Compound, Space group, Functional, Remark, Top optical phonon [cm-1]
KSbO2, "R-3m, #166", MACE-MPA-0 (machine-learned potential), without LO-TO splitting, 319